First-principles data

crystal  symmetry  method  formation enthalpy [eV atom⁻¹]
Ag2 K2 Se1 Te1  P4mm  DFT (PBEsol)  -0.61